Computed values

According to LAK on r²SCAN geometries, an In atom (bonded to 6 O; 3.92 Å from the defect) at an O vacancy holding one H (charge -1; as H on metal; the missing O was bonded to 2 In and 2 Zn; nearest metals Ga at 1.6 Å, In at 1.6 Å, Zn at 2.1 Å, Ga at 3.2 Å and Zn at 3.4 Å) in In-Ga-Zn oxide (amorphous, 3:1:1 metal atomic ratio) (remark: such values missed their lab check, which had only other elements; a learned potential made the glass; it may ionize in a larger cell; metals trap two of the electrons, and in HSE06 such forms are almost never as stable as charge +1) has a ¹¹⁵In C_Q of 158 MHz.
At the r²SCAN level, an In atom (bonded to 6 O at 2.07 to 2.55 Å) in In-Ga-Zn oxide (amorphous, 3:1:2 metal atomic ratio) (defect-free, quenched sample 1) (remark: such values missed their lab check, which had only other elements; a learned potential made the glass) shows a ¹¹⁵In C_Q of -337 MHz and an asymmetry ηQ of the quadrupole coupling tensor of 0.36.
At the LAK on r²SCAN geometries level, an In atom (bonded to 6 O; 3.08 Å from the defect) at interstitial H (charge -1; as a hydroxyl; nearest metals In at 2.6 Å, Ga at 2.6 Å, In at 2.8 Å, In at 2.8 Å and In at 3.1 Å) in amorphous In-Ga oxide (In:Ga = 3:1) (remark: such values missed their lab check, which had only other elements; a learned potential made the glass; it may ionize in a larger cell; metals trap two of the electrons, and in HSE06 such forms are almost never as stable as charge +1; includes a lasting rearrangement of the glass) shows a ¹¹⁵In C_Q of 112 MHz.
According to HSE06 on r²SCAN geometries, an In atom (bonded to 6 O; 2.99 Å from the defect) at interstitial H (charge -1; as a hydroxyl; nearest metals Ga at 2.2 Å, Zn at 2.3 Å, Ga at 2.7 Å, Ga at 2.7 Å and In at 3.0 Å) in glassy InGaZnO4 (remark: such values missed their lab check, which had only other elements; a learned potential made the glass; metals trap two of the electrons, and in HSE06 such forms are almost never as stable as charge +1) has a ¹¹⁵In C_Q of 346 MHz.
At the LAK on r²SCAN geometries level, an In atom (bonded to 6 O at 2.09 to 2.53 Å) in In-Ga-Zn oxide (amorphous, 2:1:1 metal atomic ratio) (defect-free, quenched sample 6) (remark: such values missed their lab check, which had only other elements; a learned potential made the glass; the sign means little, as η is near 1) shows a ¹¹⁵In C_Q of -219 MHz.
At the HSE06 on r²SCAN geometries level, an In atom (bonded to 5 O; 2.92 Å from the defect) at interstitial H (charge -1; as a hydroxyl; nearest metals Ga at 2.4 Å, In at 2.6 Å, In at 2.6 Å, Ga at 2.8 Å and In at 2.9 Å) in amorphous In-Ga-O with In:Ga = 2:1 (remark: such values missed their lab check, which had only other elements; a learned potential made the glass; metals trap two of the electrons, and in HSE06 such forms are almost never as stable as charge +1) shows a ¹¹⁵In C_Q of 156 MHz.
According to r²SCAN, an In atom (bonded to 5 O; to 6 O without the defect; 2.60 Å from the defect) at interstitial H (charge +1; as a hydroxyl; nearest metals Ga at 2.4 Å, In at 2.6 Å, In at 2.6 Å, In at 2.9 Å and In at 3.2 Å) in amorphous In-Ga oxide (In:Ga = 1:1) (remark: such values missed their lab check, which had only other elements; a learned potential made the glass) has a ¹¹⁵In C_Q of 347 MHz and an asymmetry ηQ of the quadrupole coupling tensor of 0.25.
At the LAK on r²SCAN geometries level, an In atom (bonded to 5 O; 3.85 Å from the defect) at an O vacancy holding two H (charge +2; as one H on metal and a hydroxyl; the missing O was bonded to 3 In and 1 Zn; nearest metals In at 1.9 Å, In at 2.3 Å, Zn at 2.6 Å, In at 2.8 Å and In at 3.4 Å) in In-Ga-Zn oxide (amorphous, 10:1:1 metal atomic ratio) (remark: such values missed their lab check, which had only other elements; a learned potential made the glass) shows a ¹¹⁵In C_Q of 174 MHz.
According to HSE06 on r²SCAN geometries, an In atom (neighbours O at 2.06, 2.15, 2.18, 2.20 and 2.23 Å; nearest metal Zn at 2.95 Å; 3.83 Å from the defect) at interstitial H (charge +1; as a hydroxyl; nearest metals Zn at 2.3 Å, In at 2.6 Å, In at 2.7 Å, In at 2.8 Å and In at 2.9 Å) in In-Ga-Zn oxide (amorphous, 5:1:3 metal atomic ratio) (remark: such values missed their lab check, which had only other elements; a learned potential made the glass) has a ¹¹⁵In C_Q of 328 MHz and an asymmetry ηQ of the quadrupole coupling tensor of 0.69.
According to HSE06 on r²SCAN geometries, an In atom (with a share of the trapped electrons; neighbours O at 2.12, 2.17, 2.17 and 2.21 Å; nearest metal In at 2.84 Å; 3.59 Å from the defect) at interstitial H (charge -1; as a hydroxyl; nearest metals Ga at 2.6 Å, Ga at 2.6 Å, In at 2.8 Å, Ga at 3.1 Å and Ga at 3.1 Å) in amorphous In-Ga-O with In:Ga = 1:5 (remark: such values missed their lab check, which had only other elements; a learned potential made the glass; metals trap two of the electrons, and in HSE06 such forms are almost never as stable as charge +1) has a ¹¹⁵In C_Q of 237 MHz and an asymmetry ηQ of the quadrupole coupling tensor of 0.47.
According to HSE06 on r²SCAN geometries, an In atom (bonded to 5 O at 2.10 to 2.32 Å) in In-Ga-Zn oxide (amorphous, 2:1:2 metal atomic ratio) (defect-free, quenched sample 1) (remark: such values missed their lab check, which had only other elements; a learned potential made the glass) has a ¹¹⁵In C_Q of 203 MHz.
According to LAK on r²SCAN geometries, an In atom (bonded to 5 O; 3.78 Å from the defect) at an O vacancy holding one H (charge +1; as H on metal; the missing O was bonded to 2 In and 2 Zn; nearest metals In at 2.1 Å, Zn at 2.2 Å, In at 2.5 Å, Zn at 2.7 Å and Zn at 2.7 Å) in amorphous In-Zn oxide (In:Zn = 1:3) (remark: such values missed their lab check, which had only other elements; a learned potential made the glass) has a ¹¹⁵In C_Q of 284 MHz.